First-principles data

formula, symmetry, theory, theoretical bandgap [eV], experimental value
potassium lithium telluride (KLiTe), #129, HSE06+D3, 3.67, -
CaMg2P2, P-3m1, GW (G0W0@r2SCAN), 2.62, -
intermetallic LiMgIrSn, #216, r2SCAN, 0.00, -
cesium lutetium zinc telluride (CsLuZnTe3), #63, HSE06, 2.08, -
Ca2In2SeS4, #164, rev-vdW-DF2, 0.12, -
tungsten(VI) oxide (WO3), #14, DD-RSH-CAM with spin-orbit coupling, 3.94, "WO3 (phase not stated): band gap = 2.7 eV (indirect, approximate)"
TiNb2C3, C2/m, r2SCAN+rVV10, 0.00, -
La2NBr2F, #72, optB86b-vdW, 2.55, -